[CHGNet 0.3.0 (machine-learned potential)] CuAu-ordered GaAlAs₂: elastic constant C44 = 16.06 GPa, Poisson's ratio (Hill average) = 0.406, Vickers hardness (empirical estimate) = 1.565 GPa, longitudinal speed of sound in a polycrystal = 3.902 km/s, transverse speed of sound in a polycrystal = 1.549 km/s, elastic Debye temperature = 181.9 K